## HfTaNbC<sub>3</sub> (P3m1), neutral carbon-site vacancy (next to 3 Hf and 3 Ta), supercell of 24 atoms
DFT-r2SCAN results
mean radial displacement of the defect's first coordination shell (positive outward): 0.060 Å
maximum atomic displacement in the host lattice: 0.077 Å

## Ru2B3 (P63/mmc), neutral Ru-on-B antisite (6-fold site), 40-atom cell
DFT-r2SCAN results
mean radial displacement of the defect's first coordination shell (positive outward): 0.178 Å
maximum atomic displacement in the host lattice: 0.179 Å

## zirconium trialuminide (ZrAl<sub>3</sub>) (C2/m), neutral zirconium-site vacancy, supercell of 32 atoms
DFT-PBE results
mean radial displacement of the defect's first coordination shell (positive outward): -0.057 Å
maximum atomic displacement in the host lattice: 0.134 Å

## ZrMoN<sub>2</sub> (P-6), neutral zirconium-site vacancy (3-fold site), supercell of 36 atoms
DFT-PBE results
mean radial displacement of the defect's first coordination shell (positive outward): -0.028 Å
maximum atomic displacement in the host lattice: 0.287 Å